crystal & symmetry & case & method & remark & result & lab value \\
\hline
CuCeAsH & P4/nmm & - & DFT (r2SCAN) & the magnetic order is undecided & largest atomic moment 0.92 μB; magnetisation 0.18 T; size of the spin polarisation at Fermi level 56 % & - \\
Au$_{2}$HgSiTeS$_{3}$ & Cm & - & r²SCAN+rVV10 & - & density 7.35 g/cm³; energy above competing phases 179 meV/atom; cohesive energy 3.30 eV/atom & - \\
spinel cobalt gallate & - & - & DFT (r2SCAN) & - & net magnetic moment 0.00 μB per atom & - \\
silver gallium telluride & I$\bar{4}$2d & temperature: 300 & Boltzmann equation in r²SCAN & - & mean lattice thermal conductivity at 300 K by the Boltzmann equation in r2SCAN 1.73 W/(m K); lattice thermal conductivity in its worst direction at 300 K by the Boltzmann equation in r2SCAN 1.73 W/(m K); ratio of the best direction's lattice thermal conductivity to the worst's at 300 K by the Boltzmann equation in r2SCAN 1.00; mean width of the phonons, as a share of their frequency, at 300 K by the Boltzmann equation in r2SCAN 3.09 %; share of the lattice thermal conductivity that is tunnelling between modes at 300 K by the Boltzmann equation in r2SCAN 4.90 % & thermal conductivity 1 W/(m K) (chalcopyrite, 300 K) \\
zirconium antimonide (Zr$_{5}$Sb$_{3}$) & P6$_{3}$/mcm & (10$\bar{1}$0) surface plane & r²SCAN+rVV10 & - & work function 4.16 eV & - \\
Ti2MoPd & P4/mmm & - & r²SCAN+rVV10 & - & formation energy -0.43 eV per atom & - \\
thallium niobium telluride (Tl$_{3}$NbTe$_{4}$) & I$\bar{4}$3m & - & r²SCAN+rVV10 & - & formation energy -0.38 eV per atom & - \\
BaBePO$_{4}$F & Cc & - & DFT (r2SCAN) & - & shear modulus 42 GPa; Young's modulus 106 GPa & - \\
CdI2-type tin diselenide & - & - & a fit to the RPA's screening (on r²SCAN's bands) & - & inverse range of the screening 1.22 Å⁻¹ & - \\
RhIn$_{31}$Te$_{16}$S$_{32}$ & Cm & (110) surface plane & DFT (r2SCAN) & may be polar & surface energy 0.44 J/m² & - \\
thorium zirconium silicide (Th$_{2}$Zr$_{3}$Si$_{4}$) & P4$_{1}$2$_{1}$2 & - & DFT (r2SCAN) & - & bulk modulus 122 GPa & - \\
Pm-Eu compound Pm$_{2}$Eu & I4/mmm & - & DFT (r2SCAN) & - & share of the equilibrium shape on {001} 18.6 % & - \\